## Ca2IO6Tl (R3)
GAM results
lowest optical phonon frequency at Γ (imaginary shown as negative): 68.25 1/cm

## C2Sc3Se2Y (P3m1)
PBEsol results
lowest optical phonon frequency at Γ (imaginary shown as negative): 94.15 1/cm

## La2OTe2 (Ibam)
PBEsol results
lowest optical phonon frequency at Γ (imaginary shown as negative): 63.85 1/cm

## open-framework Si (Si24) (Cmcm)
spline MEAM (force field) results
lowest optical phonon frequency at Γ (imaginary shown as negative): 68.05 1/cm

## GaIn3Mg2O8 (R-3m), -3.6% equibiaxial strain in (11-20)
r2SCAN+D4 results
lowest optical phonon frequency at Γ (imaginary shown as negative): 82.33 1/cm
average high-frequency dielectric constant: 3.598
directionally averaged long-wavelength refractive index: 1.897

## PbCd3S4 (Cm), +1% biaxial strain in the (100) plane
PBEsol results
lowest optical phonon frequency at Γ (imaginary shown as negative): 32.88 1/cm

## Ag4CaPd (F-43m), -0.5% equibiaxial strain in (111)
r²SCAN results
lowest optical phonon frequency at Γ (imaginary shown as negative): 34.09 1/cm

## CuPt-ordered Ga0.5Al0.5As (R3m)
PBEsol results
lowest optical phonon frequency at Γ (imaginary shown as negative): 63.08 1/cm
isotropic average of the lattice thermal conductivity tensor at 300 K: 34.96 W/(m K)
κ_lat ⊥ c at 300 K: 36.38 W/(m K)
c-axis κ_lat at 300 K: 32.10 W/(m K)
average κL at 300 K (isotopically pure): 35.41 W/(m K)
measured: Ga0.5Al0.5As (alloy, F-43m): thermal conductivity 11 W/(m K) (alloy)

## Cd2Zn3S2Se3 (R3m), +2% biaxial strain in the (11-20) plane
PET-OMAD-S (machine-learned potential) results
lowest optical phonon frequency at Γ (imaginary shown as negative): 31.35 1/cm

## 3R-MoSSe (R3m), under an applied pressure of 4 GPa
r2SCAN+D3(BJ) results
lowest optical phonon frequency at Γ (imaginary shown as negative): 216.7 1/cm

## AuCuIn2Te4 (I-42m)
PBEsol results
lowest optical phonon frequency at Γ (imaginary shown as negative): 30.97 1/cm

## Li2Mg (Cmcm)
SevenNet-0 (machine-learned potential) results
lowest optical phonon frequency at Γ (imaginary shown as negative): 37.34 1/cm

## GaInSSe (R3m)
rVV10 results
lowest optical phonon frequency at Γ (imaginary shown as negative): 21.21 1/cm

## BaF6Fr2Sr (Fm-3m), +1% equibiaxial strain in (111)
PET-MAD-S 1.6 (machine-learned potential) results
lowest optical phonon frequency at Γ (imaginary shown as negative): -44.92 1/cm

## BeCdHgTe3 (P3m1)
r²SCAN results
lowest optical phonon frequency at Γ (imaginary shown as negative): 22.62 1/cm
isotropic average of the lattice thermal conductivity tensor at 300 K: 1.472 W/(m K)
κ_lat ⊥ c at 300 K: 1.571 W/(m K)
c-axis κ_lat at 300 K: 1.274 W/(m K)
average κL at 300 K (isotopically pure): 1.482 W/(m K)

## NiAs-type NbS, +3% equibiaxial strain in (10-10)
PBEsol results
lowest optical phonon frequency at Γ (imaginary shown as negative): 123.8 1/cm

## HgS6SeZn6 (R3m)
PBEsol results
lowest optical phonon frequency at Γ (imaginary shown as negative): 23.85 1/cm

## Br6Cu2Sn (R-3)
r2SCAN+D3(BJ) results
lowest optical phonon frequency at Γ (imaginary shown as negative): 48.01 1/cm

## Ag2CaCl6Sn (R3)
HSE06 results
lowest optical phonon frequency at Γ (imaginary shown as negative): 27.52 1/cm

## AuPdTi (I4mm), -1% equibiaxial strain in (110)
HSE06 results
lowest optical phonon frequency at Γ (imaginary shown as negative): 133.4 1/cm

## Be4Te3Se (Amm2)
AM05 results
lowest optical phonon frequency at Γ (imaginary shown as negative): 28.42 1/cm

## S2Ta (R-3m)
vdW-DF3-opt1 results
lowest optical phonon frequency at Γ (imaginary shown as negative): 221.2 1/cm

## Rb2PdOSe (Imm2)
r2SCAN+D3(BJ)-ATM results
lowest optical phonon frequency at Γ (imaginary shown as negative): 52.84 1/cm
directionally averaged long-wavelength refractive index: 2.235

## FeGe2 (P42/mnm)
PBEsol results
lowest optical phonon frequency at Γ (imaginary shown as negative): 73.25 1/cm

## AlCu2GaSe4 (I-4)
HSE06 results
lowest optical phonon frequency at Γ (imaginary shown as negative): 63.68 1/cm

## Cd2HgMgS4 (I-42m)
r²SCAN results
lowest optical phonon frequency at Γ (imaginary shown as negative): 41.86 1/cm
average high-frequency dielectric constant: 5.498
directionally averaged long-wavelength refractive index: 2.345

## AgAl6CuW4 (C2/m)
MACE-MPA-0 (machine-learned potential) results
lowest optical phonon frequency at Γ (imaginary shown as negative): 51.31 1/cm

## Al2B3N5 (I-4m2), under an applied pressure of 4 GPa
r2SCAN+D4 results
lowest optical phonon frequency at Γ (imaginary shown as negative): 221.9 1/cm
average high-frequency dielectric constant: 4.504
directionally averaged long-wavelength refractive index: 2.122
Δn (ne − no): -0.015

## Fe9Ge (C2/m), under an applied pressure of 5 GPa
PBEsol results
lowest optical phonon frequency at Γ (imaginary shown as negative): 145.7 1/cm

## HfS6Sn2 (R-3), under an applied pressure of 0.5 GPa
PET-OMAD-S+D3(BJ) (machine-learned potential) results
lowest optical phonon frequency at Γ (imaginary shown as negative): 53.10 1/cm

## half-Heusler GeHfPt (F-43m)
LDA results
lowest optical phonon frequency at Γ (imaginary shown as negative): 176.7 1/cm

## CuIrZr (Cmcm)
HSE06 results
lowest optical phonon frequency at Γ (imaginary shown as negative): 89.79 1/cm